| formula | case | theory | remark | initial-state Zn 1s binding-energy shift (relative to its element's mean in the defect-free film) [eV] | initial-state Zn 1s binding-energy shift (relative to the same atom without the defect) [eV] |
|---|---|---|---|---|---|
| amorphous InGaZnO₄ (a-InGaZnO₄) | Zn atom (bonded to 4 O; 2.98 Å from the defect) at an O vacancy (charge 0; the missing O was bonded to 1 In and 2 Ga; nearest metals Ga at 1.6 Å, Ga at 1.8 Å, In at 2.3 Å, Zn at 2.9 Å and Zn at 3.0 Å) | r2SCAN | not checked against measurements; a learned potential made the glass; with the core hole its sign may differ | 0.32 | 0.26 |